Computed values

Calculations on MgRuSn (space group Pmmm) with r²SCAN yield an electronic density of states near the Fermi level (within about 0.2 eV) of 0.433 states/eV per atom and a Fermi-surface average of v_F of 6.959 10⁵ m/s.
With r2SCAN-L, we obtain for Hf2MoSiC4 (space group P3m1) an electronic density of states near the Fermi level (within about 0.2 eV) of 0.293 states/eV per atom.
With r²SCAN, we obtain for TaC2 (space group P6/mmm) (same cell size and shape as TaB2) an electronic density of states near the Fermi level (within about 0.2 eV) of 0.459 states/eV per atom and a Fermi-surface average of v_F of 8.259 10⁵ m/s.
With MS2, we obtain for HfV2B6 (space group P6/mmm) an electronic density of states near the Fermi level (within about 0.2 eV) of 0.408 states/eV per atom.
With HSE03, we obtain for KMnF2Cl2 (space group P4/mmm) an electronic density of states near the Fermi level (within about 0.2 eV) of 0.113 states/eV per atom, a spin polarization near E_F of 100 % and a maximum site-projected spin moment of 3.751 Bohr magnetons.
Calculations on W3SSe5 (space group P3m1) with rVV10 yield an electronic density of states near the Fermi level (within about 0.2 eV) of 0.419 states/eV per atom, a shear modulus (VRH average) of 26.31 GPa, a Young's modulus (Voigt–Reuss–Hill average) of 66.71 GPa, a C11 of 142.9 GPa, a C12 of 3.53 GPa and a C13 of 30.40 GPa.
Calculations on Ti2GaSb3 (space group P-4m2) with PBEsol yield an electronic density of states near the Fermi level (within about 0.2 eV) of 0.465 states/eV per atom, a shear modulus (VRH average) of 75.89 GPa, a Young's modulus (Voigt–Reuss–Hill average) of 182.3 GPa, a C11 of 184.9 GPa, a C12 of 71.46 GPa and a C13 of 49.25 GPa.
With PBEsol, we obtain for CdSnGe2P4 (space group I-4) an electronic density of states near the Fermi level (within about 0.2 eV) of 0.328 states/eV per atom.